Simulation summary

compound  symmetry  system  method  remark  result
Sc2InAl3N6  #25  Hg incorporated on the Al sublattice (site 3 of 3), 1 of 12 replaced  r²SCAN+rVV10  doubtful: it includes the strain energy of another functional's geometry  substitution energy 7.3 eV
La2HfZrPt2  #15  neutral Ne interstitial defect, 24-atom supercell  r²SCAN+SOC  -  density of states within about 0.4 eV of the Fermi level 0.787 states/eV per atom